Simulation summary

With r2SCAN+rVV10, we obtain for Li-Zr co-doped wurtzite GaN with 2.08% Li and 4.17% Zr on the cation sites (no applied stress, one quasirandom Ga45Zr2LiN48 supercell, single-domain homogeneous reversal by way of the h-BN-type structure) a volume per cation site (at the transition state) of 22.46 Å³, a c/a ratio (at the transition state) of 1.417 and a computed band gap (at the transition state) of 1.8 eV.

Calculations on Gd/Sc co-doped Hf0.5Zr0.5O2 (6.25/6.25 cat.%, antipolar o-phase, Pbca) with 3.12% of its O sites vacant for charge balance (zero external stress, random alloy modelled by one Hf14Zr14Gd2Sc2O62 SQS) with r2SCAN+rVV10 yield a volume per cation site of 33.72 Å³.

With r2SCAN+rVV10, we obtain for orthorhombic antipolar HfO2 (space group No. 61, Pbca) containing tin on 18.8% of its cation sites (zero external stress, random alloy modelled by one Hf26Sn6O64 SQS) a volume per cation site of 32.83 Å³.

Calculations on Ce:Hf0.5Zr0.5O2 in the non-polar Pbcn phase, 3.12% Ce on cation sites (zero external stress, random alloy modelled by one Zr16Hf15CeO64 SQS) with r2SCAN+rVV10 yield a volume per cation site of 36.81 Å³.

With r2SCAN+rVV10, we obtain for wurtzite AlN with La on 33.3% of the cation sites ((0001) film at +3% biaxial strain, one quasi-random Al32La16N48 cell) a volume per cation site of 27.59 Å³, a c/a ratio of 1.514, a mean internal parameter u of 0.3939 and a mean in-plane stress (positive if tensile) of 6.0 GPa.

With r2SCAN+rVV10, we obtain for gallium-doped Al0.83Sc0.17N, rocksalt phase, doping level 50% of cation sites (zero external stress, random alloy modelled by one Ga24Al16Sc8N48 SQS) a volume per cation site of 18.67 Å³.

Calculations on polar orthorhombic Hf0.5Zr0.5O2 (space group Pca2_1) with 12.5% of the cations replaced by Nb and 6.25% of the anions replaced by N (zero external stress, random alloy modelled by one Hf14Zr14Nb4O60N4 SQS) with r2SCAN+rVV10 yield a volume per cation site of 33.25 Å³ and a mean polar displacement of the anions from their fluorite sites of 0.287 Å.

With r2SCAN+rVV10, we obtain for t-Hf0.5Zr0.5O2:Mg (P42/nmc) with 3.12% Mg on the cation sublattice and 1.56% charge-compensating V_O on the O sublattice (coherent with the (111) plane of the polar phase at 0% biaxial strain, in its own most stable orientation, one SQS supercell (Zr16Hf15MgO63)) a volume per cation site of 33.20 Å³ and a mean in-plane stress (positive if tensile) of 0.1 GPa.